We ran r2SCAN+rVV10 on a surface Ti atom (bonded to 4 O, and to O of the adsorbate; 1.5 Å below the adsorbate-free surface's top heavy atom) beside the adsorbed product of the step OH* + AcOH → OAc* + H2O on hydroxylated anatase TiO2(001) slab with 4.7 terminally bound OH per nm² of surface (coverage 0.78 per nm²) (remark: the real surface's full reconstruction is left out; the product may have lower forms) and found that its shortest Ti–O bond length is 1.77 Å, its longest Ti-O bond distance is 2.01 Å and its titanium–oxygen bond distance to the adsorbate is 1.86 Å.